CuInOTe (P4/nmm) by DFT (PBEsol) -> density of states within about 0.2 eV of the Fermi level 0.325 states/eV per atom
Mn2FeCoC4 (I-4), -3.6% [001] uniaxial strain by DFT-LDA -> density of states within about 0.2 eV of the Fermi level 0.562 states/eV per atom, spin polarisation near the Fermi level -71.85 %, largest spin moment on one atom 0.537 μB
ZrNbSe4 (P2/m) by r²SCAN+rVV10 -> density of states within about 0.2 eV of the Fermi level 0.419 states/eV per atom
CuGe2SSe2 (Imm2) by SOGGA11 -> density of states within about 0.2 eV of the Fermi level 0.325 states/eV per atom
SrHg2InBi (C2/m), (010)-plane biaxial strain: +1% by HSE06 hybrid DFT (remark: doubtful) -> density of states within about 0.2 eV of the Fermi level 0.137 states/eV per atom
TaMoCo5Cu (P4/mmm) by r²SCAN+SOC -> density of states within about 0.2 eV of the Fermi level 0.324 states/eV per atom, largest spin moment on one atom 0.971 μB, largest orbital moment on one atom, in size 0.031 μB
TiMo5Ge2 (P-4m2) by TPSS -> density of states within about 0.2 eV of the Fermi level 0.471 states/eV per atom
Sn2Te3 (R-3m) by DFT-LDA -> density of states within about 0.2 eV of the Fermi level 0.505 states/eV per atom
InGa3NAs3 (P3m1) by DFT (PBEsol) -> density of states within about 0.2 eV of the Fermi level 0.113 states/eV per atom
BaZnHgGa2 (Imm2) by HSE06 hybrid DFT -> density of states within about 0.2 eV of the Fermi level 0.360 states/eV per atom, shear modulus (Hill average) 28.71 GPa, Young's modulus (Hill average) 71.28 GPa, Poisson's ratio (Hill average) 0.241, longitudinal speed of sound in a polycrystal 3.351 km/s, transverse speed of sound in a polycrystal 1.957 km/s
AlBiS (Cmc21), -3% biaxial strain in the (001) plane by SOGGA -> density of states within about 0.2 eV of the Fermi level 0.134 states/eV per atom, mean in-plane stress, positive in tension -3.281 GPa
Re3Ir (Pm-3m) by MN12-L -> density of states within about 0.2 eV of the Fermi level 0.699 states/eV per atom, mean Fermi velocity 5.793 10⁵ m/s
NbPt2 (Fd-3m) by r2SCAN meta-GGA -> density of states within about 0.2 eV of the Fermi level 1.147 states/eV per atom, shear modulus (Hill average) 121.2 GPa, Young's modulus (Hill average) 314.9 GPa, elastic constant C12 203.7 GPa, elastic constant C44 153.7 GPa, transverse speed of sound in a polycrystal 2.737 km/s
PuS (Pm-3m) by DFT-LDA -> density of states within about 0.2 eV of the Fermi level 2.170 states/eV per atom, mean Fermi velocity 1.198 10⁵ m/s, spin polarisation near the Fermi level 85.69 %, largest spin moment on one atom 5.437 μB
Ru5Pt2Ni (R-3m) by SCAN+rVV10 -> density of states within about 0.2 eV of the Fermi level 1.097 states/eV per atom, spin polarisation near the Fermi level -12.59 %, largest spin moment on one atom 1.126 μB
Ti4GaSn (P-6m2), under biaxial strain of +1% in the (0001) plane, other dimensions fixed by AM05 -> density of states within about 0.2 eV of the Fermi level 1.084 states/eV per atom